{"formula": "Li2ZnS2", "sg": "P3m1", "xc": "derived from r²SCAN and from AFQMC on cohesion (with the RPA's size correction)", "cohesive energy by AFQMC per volume [eV/Å³]": 0.208}
{"formula": "AlAsO4", "sg": "I-4", "xc": "derived from r²SCAN and from AFQMC on cohesion (with the RPA's size correction)", "cohesive energy by AFQMC per volume [eV/Å³]": 0.318}
{"formula": "LiBeBO3", "sg": "Cc", "xc": "derived from r²SCAN and from AFQMC on cohesion (with the RPA's size correction)", "cohesive energy by AFQMC per volume [eV/Å³]": 0.845}
{"formula": "CaCN2", "sg": "Pnnm", "xc": "derived from r²SCAN and from AFQMC on cohesion (with the RPA's size correction)", "cohesive energy by AFQMC per volume [eV/Å³]": 0.414}
{"formula": "Ca3C3S", "sg": "Cm", "xc": "derived from r²SCAN and from AFQMC on cohesion (with the RPA's size correction)", "cohesive energy by AFQMC per volume [eV/Å³]": 0.298}